DFT results

When RbKBa4Bi2O10 in C2/m is calculated with HSE, the formation energy referenced to the Immm phases of KBa2BiO5 and RbBa2BiO5 is 0.016 meV atom⁻¹.

When trigonal Bi2Pd4Sr3Sb2 in P-3m1, no. 164 is calculated with r2SCAN+D3(BJ)-ATM, the density of electronic states g(E) within roughly 0.4 eV on either side of the Fermi level is 0.318 states/eV per atom.

When a (001) slab of monoclinic Ca2SiO4 (dicalcium silicate) in C2/c, no. 15 (8.9 Å thick layer) is calculated with SevenNet-l3i5 (machine-learned potential), the E_surf is 0.67 J m⁻².

We ran rev-vdW-DF2 on the point defect v_Ni× (site 1 of 3) in trigonal Al6Ni3CoRu2 in P3m1, no. 156 (pure-element reservoirs, 36-atom supercell) (remark: doubtful: it includes the strain energy of another functional's geometry) and found that its formation energy is 0.80 eV.

When Cu0.4Au0.6 (alloy) is measured, the mean surface energy is 0.91 J/m² (1123 K). We ran HSE on a (001) slab of monoclinic Cu2Au3 in C2/m, no. 12 (4.5 Å thick layer) (remark: doubtful: it includes the strain energy of another functional's geometry) and found that its E_surf is 1.13 J m⁻².

When orthorhombic In2Pd5Ge in Pbam, no. 55 is calculated with GGA-PBEsol, the density of electronic states g(E) within roughly 0.4 eV on either side of the Fermi level is 0.373 states/eV per atom.

When monoclinic ordered Mg0.5Zn0.375Cd0.125Te in C2, no. 5 is calculated with PET-OMat-S+D3(BJ) (machine-learned potential), the Hill shear modulus is 14.97 GPa, the polycrystalline Young's modulus (Hill) is 40.12 GPa, the maximum phonon frequency at Γ (simulation cell) is 271.0 cm⁻¹, the formation energy referenced to the I-42d phases of MgZnTe2 and MgCdTe2 is 2.561 meV atom⁻¹, the ν_VRH is 0.340 and the speed of sound (longitudinal, polycrystalline) is 3.618 km/s.

When the point defect Na_Ca in tetragonal AlPtCa in P4/nmm, no. 129 (substitution level 1/8) is calculated with r²SCAN, the substitution energy is 1.08 eV.

We ran optB86b-vdW on monoclinic SiGeC3 in Cm, no. 8 (remark: doubtful: it includes the strain energy of another functional's geometry) and found that its E_f is 0.40 eV atom⁻¹.

When a neutral Ga-on-Ti antisite (14-fold site) in Ti4GaC2 in Cmcm (42-atom cell, from the pure elements) is calculated with MACE-MPA-0 (machine-learned potential), the formation energy is 1.82 eV.

When SrSbVO5 in P-1 is calculated with HSE, the E_f is -2.43 eV atom⁻¹.

When a (100) slab of monoclinic Cu2Ni7La3 in C2/m, no. 12 (8.2 Å thick layer) is calculated with SevenNet-0 (machine-learned potential), the E_surf is 1.17 J m⁻².